Cr3Fe3Ir2N2 in Fmmm was studied in HSE06, where its magnetic moment equals 2.22 Bohr magnetons per atom.
C5N4 in R3c (0.5 GPa) was studied in LC-ωPBE, where its calculated E_gap equals 13.53 eV.